Calculated properties

## In4NAs2Bi in I-4
DFT (PBEsol) results
lowest optical-branch frequency at the BZ center (negative for an imaginary mode): 38.66 1/cm